First-principles data

At the PET-MAD-S 1.6 (machine-learned potential) level, Al4Co3Ru (space group Im-3m) shows a shear modulus (Hill average) of 140.5 GPa, a Young's modulus (Hill average) of 337.9 GPa, an energy of mixing from AlRu and AlCo in the Pm-3m structure of -22.2 meV/atom, a Poisson's ratio (Hill average) of 0.202, a longitudinal speed of sound in a polycrystal of 7.472 km/s and a transverse speed of sound in a polycrystal of 4.566 km/s. At the PBE+D3(BJ) level, ZrTiSn3Se10 (space group Cm) shows a density of states within about 0.4 eV of the Fermi level of 0.288 states/eV per atom and an energy of mixing from Zr2Sn3Se10 and Ti2Sn3Se10 in the C2/m structure of 1.954 meV/atom. According to PBE+D3, a 2D sheet of InGaSe2 (space group Cm) (2 layers thick) (remark: doubtful) has an ionization potential of 5.59 eV. At the SevenNet-l3i5+D3(BJ) (machine-learned potential) level, a neutral Na monovacancy (VNa) in sodium nitrite (space group Imm2) (relative to the pure elements, supercell of 32 atoms) shows a formation energy of 3.28 eV. At the DFT (PBEsol) level, the (001) surface of TaW6 (space group C2/m) (21.1-Å-thick slab) shows a mean distance to the nearest neighbour of 2.691 Å, a distance between the film's outermost nuclei of 19.65 Å and a shortest distance between two atoms of 2.590 Å. At the r²SCAN+rVV10 level, MnFeAlGaF10 (space group Cm) shows a volume of 11.9 Å³/atom. At the rev-vdW-DF2 level, a 2D sheet of MnFeSe2 (space group P-4m2) (4 layers thick) shows a magnetic moment of 0.66 μB/atom. According to DFT (PBE), Co substituting for Pd (next to 12 Pd) in PtPd2 (space group P-3m1) (1 in 16) has a substitution energy of 0.16 eV. According to DFT (PBEsol), a neutral Mg antisite on the Si site (MgSi) in gamma-magnesium orthosilicate (56-atom simulation cell) has a net spin moment of the cell of 2 μB and a largest spin moment on one atom of 0.232 μB. At the DFT (PBEsol) level, the (11-20) surface of In2ScAlAs4 (space group P3m1) (8.4 Å film) shows a computed band gap of 1.21 eV. At the DFT (PBE) level, a 2D sheet of InSb3Te6 (space group Cm) (2 layers thick) (remark: doubtful) shows an ionization potential of 4.76 eV. According to DFT-LDA, the (11-20) surface of Au3AgIn (space group P3m1) (6.9-Å-thick slab) has a work function of 4.91 eV.